Computed values

| formula | symmetry | method | remark | result | expt. |
|---|---|---|---|---|---|
| Ni3Pd6Te | No. 12 | r2SCAN | - | maximum local magnetic moment 1.08 μ_B; saturation magnetisation μ_0M_s 0.00 T; modulus of the electron spin polarization P(EF) 0.00 %; lowest energy among non-FM spin configurations, referenced to FM -4 meV per magnetic atom | - |
| Ti2MnAl | F-43m | r2SCAN | - | maximum local magnetic moment 3.46 μ_B; saturation magnetisation μ_0M_s 0.00 T; modulus of the electron spin polarization P(EF) 68 % | - |
| cesium strontium iodide(130) surface | No. 63 | r2SCAN | - | surface energy 0.15 J/m^2 | - |
| FeGa2Te5 | P21/c | r²SCAN+rVV10 | - | net spin moment 0.00 μ_B/atom | - |
| Cu3FeGaRh3O9 | No. 156 | r²SCAN+U+rVV10 | - | ΔEf -1.14 eV per atom | - |
| ScCo2H | No. 12 | r2SCAN | - | bulk modulus 135 GPa | - |
| Ti2SiN4 | No. 62 | r2SCAN | - | net spin moment 0.00 μ_B/atom | - |
| tungsten dinitride | No. 227 | r2SCAN | - | density 4.58 g/cc; cohesive energy per atom 6.15 eV per atom | WN2 (phase not stated): density 7.7 g/cm³ (298 K) |
| MgFe2Ni3Sb3 | No. 119 | r2SCAN | - | volume 17.1 Å3/atom | - |
| cesium iron pyrophosphate | No. 14 | r²SCAN+U | - | maximum local magnetic moment 4.09 μ_B; saturation magnetisation μ_0M_s 0.00 T; lowest energy among non-FM spin configurations, referenced to FM -13 meV per magnetic atom | - |
| manganese cordierite Mn2Al4Si5O18 | - | r²SCAN+U | the magnetic order is undecided | maximum local magnetic moment 4.31 μ_B; saturation magnetisation μ_0M_s 0.00 T; lowest energy among non-FM spin configurations, referenced to FM -1 meV per magnetic atom | - |
| LaCu3AlReTc2O12 | P-1 | r²SCAN+U | - | volume 10.5 Å3/atom | - |